DFT results

When TlFe2AuCl8 [P-1] is calculated with r2SCAN+U+rVV10 shifted to the HSE06 gap, the E_onset (direct absorption, α = 1/μm) is 2.87 eV, the computed onset–gap separation (E_onset − E_gap) is 0.01 eV, the E_onset (direct absorption, α = 10/μm) is 3.28 eV, the coefficient of direct absorption for 589 nm light is 0.00 per μm and the theoretical maximum power conversion efficiency of a 0.5 μm thick solar cell from direct absorption is 6.1 %. When CoCsLaO4 [#11] is calculated with r2SCAN+U shifted to the HSE06 gap, the E_onset (direct absorption, α = 1/μm) is 3.14 eV, the computed onset–gap separation (E_onset − E_gap) is 0.07 eV, the E_onset (direct absorption, α = 10/μm) is 3.57 eV, the coefficient of direct absorption for 589 nm light is 0.00 per μm and the theoretical maximum power conversion efficiency of a 0.5 μm thick solar cell from direct absorption is 3.3 %. When CaCrB3O7 [Cmme] is calculated with r2SCAN+U shifted to the HSE06 gap, the E_onset (direct absorption, α = 1/μm) is 5.02 eV, the computed onset–gap separation (E_onset − E_gap) is 0.45 eV, the E_onset (direct absorption, α = 10/μm) is 6.36 eV, the coefficient of direct absorption for 589 nm light is 0.00 per μm and the theoretical maximum power conversion efficiency of a 0.5 μm thick solar cell from direct absorption is 0.0 %. When orthorhombic FeGaO3 [Pna21] is calculated with r2SCAN+U shifted to the HSE06 gap, the E_onset (direct absorption, α = 1/μm) is 3.94 eV, the computed onset–gap separation (E_onset − E_gap) is 0.29 eV, the E_onset (direct absorption, α = 10/μm) is 4.08 eV, the coefficient of direct absorption for 589 nm light is 0.00 per μm and the theoretical maximum power conversion efficiency of a 0.5 μm thick solar cell from direct absorption is 0.1 %. We ran r2SCAN+U shifted to the HSE06 gap on BiCrO3 [#62] and found that its E_onset (direct absorption, α = 1/μm) is 3.63 eV, its computed onset–gap separation (E_onset − E_gap) is 0.33 eV, its E_onset (direct absorption, α = 10/μm) is 3.87 eV, its coefficient of direct absorption for 589 nm light is 0.00 per μm and its theoretical maximum power conversion efficiency of a 0.5 μm thick solar cell from direct absorption is 0.7 %. We ran r2SCAN shifted to the HSE06 gap on Mo2O8PmTl [#126] (remark: 4f levels left out) and found that its E_onset (direct absorption, α = 1/μm) is 4.66 eV, its computed onset–gap separation (E_onset − E_gap) is 0.08 eV, its E_onset (direct absorption, α = 10/μm) is 4.98 eV, its coefficient of direct absorption for 589 nm light is 0.00 per μm and its theoretical maximum power conversion efficiency of a 0.5 μm thick solar cell from direct absorption is 0.0 %. We ran r2SCAN+U shifted to the HSE06 gap on K2Mo3Ni2O12 [#14] and found that its E_onset (direct absorption, α = 1/μm) is 4.48 eV, its computed onset–gap separation (E_onset − E_gap) is 0.14 eV, its E_onset (direct absorption, α = 10/μm) is 4.81 eV, its coefficient of direct absorption for 589 nm light is 0.00 per μm and its theoretical maximum power conversion efficiency of a 0.5 μm thick solar cell from direct absorption is 0.0 %. We ran r2SCAN+rVV10 shifted to the HSE06 gap on Cs2Mg2SeTe2 [#12] and found that its E_onset (direct absorption, α = 1/μm) is 3.56 eV, its computed onset–gap separation (E_onset − E_gap) is 0.30 eV, its E_onset (direct absorption, α = 10/μm) is 3.96 eV, its coefficient of direct absorption for 589 nm light is 0.00 per μm and its theoretical maximum power conversion efficiency of a 0.5 μm thick solar cell from direct absorption is 1.5 %. We ran r2SCAN+rVV10 shifted to the HSE06 gap on Cs2NaInBr4 [P2/m] and found that its E_onset (direct absorption, α = 1/μm) is 3.74 eV, its computed onset–gap separation (E_onset − E_gap) is 0.29 eV, its E_onset (direct absorption, α = 10/μm) is 4.10 eV, its coefficient of direct absorption for 589 nm light is 0.00 per μm and its theoretical maximum power conversion efficiency of a 0.5 μm thick solar cell from direct absorption is 0.4 %. When C12H16N2O4Se [#5] is calculated with r2SCAN+rVV10 shifted to the HSE06 gap, the E_onset (direct absorption, α = 1/μm) is 5.33 eV, the computed onset–gap separation (E_onset − E_gap) is 0.18 eV, the E_onset (direct absorption, α = 10/μm) is 5.55 eV, the coefficient of direct absorption for 589 nm light is 0.00 per μm and the theoretical maximum power conversion efficiency of a 0.5 μm thick solar cell from direct absorption is 0.0 %. We ran r2SCAN+U shifted to the HSE06 gap on NiCO3 [Pna21] and found that its E_onset (direct absorption, α = 1/μm) is 5.03 eV, its computed onset–gap separation (E_onset − E_gap) is 0.06 eV, its E_onset (direct absorption, α = 10/μm) is 5.15 eV, its coefficient of direct absorption for 589 nm light is 0.00 per μm and its theoretical maximum power conversion efficiency of a 0.5 μm thick solar cell from direct absorption is 0.0 %. We ran r2SCAN shifted to the HSE06 gap on rhombohedral YOF [R-3m] and found that its E_onset (direct absorption, α = 1/μm) is 6.66 eV, its computed onset–gap separation (E_onset − E_gap) is 0.02 eV, its E_onset (direct absorption, α = 10/μm) is 7.64 eV, its coefficient of direct absorption for 589 nm light is 0.00 per μm and its theoretical maximum power conversion efficiency of a 0.5 μm thick solar cell from direct absorption is 0.0 %. We ran r2SCAN shifted to the HSE06 gap on CsRbPdF4 [Pmmm] and found that its E_onset (direct absorption, α = 1/μm) is 6.72 eV, its computed onset–gap separation (E_onset − E_gap) is 2.74 eV, its E_onset (direct absorption, α = 10/μm) is 6.89 eV, its coefficient of direct absorption for 589 nm light is 0.00 per μm and its theoretical maximum power conversion efficiency of a 0.5 μm thick solar cell from direct absorption is 0.0 %. When Rb2Na3IO6 [C2/m] is calculated with r2SCAN shifted to the HSE06 gap, the E_onset (direct absorption, α = 1/μm) is 4.71 eV, the computed onset–gap separation (E_onset − E_gap) is 0.74 eV, the E_onset (direct absorption, α = 10/μm) is 5.37 eV, the coefficient of direct absorption for 589 nm light is 0.00 per μm and the theoretical maximum power conversion efficiency of a 0.5 μm thick solar cell from direct absorption is 0.0 %. We ran r2SCAN shifted to the HSE06 gap on Ge2K2Mg2O7 [#162] and found that its E_onset (direct absorption, α = 1/μm) is 5.48 eV, its computed onset–gap separation (E_onset − E_gap) is 0.03 eV, its E_onset (direct absorption, α = 10/μm) is 6.27 eV, its coefficient of direct absorption for 589 nm light is 0.00 per μm and its theoretical maximum power conversion efficiency of a 0.5 μm thick solar cell from direct absorption is 0.0 %. When BiCeCl6 [#12] is calculated with r2SCAN+rVV10 shifted to the HSE06 gap, the E_onset (direct absorption, α = 1/μm) is 6.28 eV, the computed onset–gap separation (E_onset − E_gap) is 2.01 eV, the E_onset (direct absorption, α = 10/μm) is 7.38 eV, the coefficient of direct absorption for 589 nm light is 0.00 per μm and the theoretical maximum power conversion efficiency of a 0.5 μm thick solar cell from direct absorption is 0.0 %. We ran r2SCAN shifted to the HSE06 gap on RbGeSbO5 [Pna21] and found that its E_onset (direct absorption, α = 1/μm) is 4.96 eV, its computed onset–gap separation (E_onset − E_gap) is 0.65 eV, its E_onset (direct absorption, α = 10/μm) is 5.49 eV, its coefficient of direct absorption for 589 nm light is 0.00 per μm and its theoretical maximum power conversion efficiency of a 0.5 μm thick solar cell from direct absorption is 0.0 %. We ran r2SCAN+rVV10 shifted to the HSE06 gap on C14H26Cl4Hg2N2O4P2S2 [P-1] and found that its E_onset (direct absorption, α = 1/μm) is 3.58 eV, its computed onset–gap separation (E_onset − E_gap) is 0.25 eV, its E_onset (direct absorption, α = 10/μm) is 4.66 eV, its coefficient of direct absorption for 589 nm light is 0.00 per μm and its theoretical maximum power conversion efficiency of a 0.5 μm thick solar cell from direct absorption is 1.1 %. When C18H14ClNO3 [#4] is calculated with r2SCAN+rVV10 shifted to the HSE06 gap, the E_onset (direct absorption, α = 1/μm) is 4.38 eV, the computed onset–gap separation (E_onset − E_gap) is 0.02 eV, the E_onset (direct absorption, α = 10/μm) is 4.52 eV, the coefficient of direct absorption for 589 nm light is 0.00 per μm and the theoretical maximum power conversion efficiency of a 0.5 μm thick solar cell from direct absorption is 0.0 %. We ran r2SCAN+rVV10 shifted to the HSE06 gap on RbSe3YZn [#63] and found that its E_onset (direct absorption, α = 1/μm) is 3.22 eV, its computed onset–gap separation (E_onset − E_gap) is 0.17 eV, its E_onset (direct absorption, α = 10/μm) is 3.71 eV, its coefficient of direct absorption for 589 nm light is 0.00 per μm and its theoretical maximum power conversion efficiency of a 0.5 μm thick solar cell from direct absorption is 2.6 %. When C16H6F10N2 [#2] is calculated with r2SCAN+rVV10 shifted to the HSE06 gap, the E_onset (direct absorption, α = 1/μm) is 3.57 eV, the computed onset–gap separation (E_onset − E_gap) is 0.11 eV, the E_onset (direct absorption, α = 10/μm) is 3.60 eV, the coefficient of direct absorption for 589 nm light is 0.00 per μm and the theoretical maximum power conversion efficiency of a 0.5 μm thick solar cell from direct absorption is 1.0 %. We ran r2SCAN+rVV10 shifted to the HSE06 gap on B2O16PdS4 [#2] and found that its E_onset (direct absorption, α = 1/μm) is 5.30 eV, its computed onset–gap separation (E_onset − E_gap) is 1.63 eV, its E_onset (direct absorption, α = 10/μm) is 5.59 eV, its coefficient of direct absorption for 589 nm light is 0.00 per μm and its theoretical maximum power conversion efficiency of a 0.5 μm thick solar cell from direct absorption is 0.1 %. We ran r2SCAN+U shifted to the HSE06 gap on inverse weberite ZnFeF5·2H2O and found that its E_onset (direct absorption, α = 1/μm) is 4.87 eV, its computed onset–gap separation (E_onset − E_gap) is 0.14 eV, its E_onset (direct absorption, α = 10/μm) is 5.48 eV, its coefficient of direct absorption for 589 nm light is 0.00 per μm and its theoretical maximum power conversion efficiency of a 0.5 μm thick solar cell from direct absorption is 0.0 %. When GeRb2S4Zn [#70] is calculated with r2SCAN+rVV10 shifted to the HSE06 gap, the E_onset (direct absorption, α = 1/μm) is 4.16 eV, the computed onset–gap separation (E_onset − E_gap) is 0.12 eV, the E_onset (direct absorption, α = 10/μm) is 4.42 eV, the coefficient of direct absorption for 589 nm light is 0.00 per μm and the theoretical maximum power conversion efficiency of a 0.5 μm thick solar cell from direct absorption is 0.0 %. When Ba3CdO8Ti2 [#164] is calculated with r2SCAN shifted to the HSE06 gap, the E_onset (direct absorption, α = 1/μm) is 5.74 eV, the computed onset–gap separation (E_onset − E_gap) is 0.19 eV, the E_onset (direct absorption, α = 10/μm) is 6.19 eV, the coefficient of direct absorption for 589 nm light is 0.00 per μm and the theoretical maximum power conversion efficiency of a 0.5 μm thick solar cell from direct absorption is 0.0 %. When CsHg2AlS4 [I222] is calculated with r2SCAN+rVV10 shifted to the HSE06 gap, the E_onset (direct absorption, α = 1/μm) is 3.32 eV, the computed onset–gap separation (E_onset − E_gap) is 0.52 eV, the E_onset (direct absorption, α = 10/μm) is 4.04 eV, the coefficient of direct absorption for 589 nm light is 0.00 per μm and the theoretical maximum power conversion efficiency of a 0.5 μm thick solar cell from direct absorption is 1.9 %. We ran r2SCAN shifted to the HSE06 gap on Ga4O8PbSr [#44] and found that its E_onset (direct absorption, α = 1/μm) is 4.78 eV, its computed onset–gap separation (E_onset − E_gap) is 0.00 eV, its E_onset (direct absorption, α = 10/μm) is 4.94 eV, its coefficient of direct absorption for 589 nm light is 0.00 per μm and its theoretical maximum power conversion efficiency of a 0.5 μm thick solar cell from direct absorption is 0.0 %. When LiNa3O6Sn2 [#12] is calculated with r2SCAN shifted to the HSE06 gap, the E_onset (direct absorption, α = 1/μm) is 4.84 eV, the computed onset–gap separation (E_onset − E_gap) is 0.25 eV, the E_onset (direct absorption, α = 10/μm) is 5.28 eV, the coefficient of direct absorption for 589 nm light is 0.00 per μm and the theoretical maximum power conversion efficiency of a 0.5 μm thick solar cell from direct absorption is 0.0 %. We ran r2SCAN shifted to the HSE06 gap on Ba2GeO4 [#62] and found that its E_onset (direct absorption, α = 1/μm) is 5.09 eV, its computed onset–gap separation (E_onset − E_gap) is 0.54 eV, its E_onset (direct absorption, α = 10/μm) is 5.77 eV, its coefficient of direct absorption for 589 nm light is 0.00 per μm and its theoretical maximum power conversion efficiency of a 0.5 μm thick solar cell from direct absorption is 0.0 %. When F3V [#14] is calculated with r2SCAN+U shifted to the HSE06 gap, the E_onset (direct absorption, α = 1/μm) is 3.18 eV, the computed onset–gap separation (E_onset − E_gap) is 0.30 eV, the E_onset (direct absorption, α = 10/μm) is 3.29 eV, the coefficient of direct absorption for 589 nm light is 0.00 per μm and the theoretical maximum power conversion efficiency of a 0.5 μm thick solar cell from direct absorption is 3.0 %. We ran r2SCAN+rVV10 shifted to the HSE06 gap on Cl6Cs2NaTl3 [#12] and found that its E_onset (direct absorption, α = 1/μm) is 4.62 eV, its computed onset–gap separation (E_onset − E_gap) is 0.29 eV, its E_onset (direct absorption, α = 10/μm) is 5.13 eV, its coefficient of direct absorption for 589 nm light is 0.00 per μm and its theoretical maximum power conversion efficiency of a 0.5 μm thick solar cell from direct absorption is 0.0 %. We ran r2SCAN+rVV10 shifted to the HSE06 gap on SnH5C2PO3 [#9] and found that its E_onset (direct absorption, α = 1/μm) is 5.62 eV, its computed onset–gap separation (E_onset − E_gap) is 0.54 eV, its E_onset (direct absorption, α = 10/μm) is 5.67 eV, its coefficient of direct absorption for 589 nm light is 0.00 per μm and its theoretical maximum power conversion efficiency of a 0.5 μm thick solar cell from direct absorption is 0.0 %.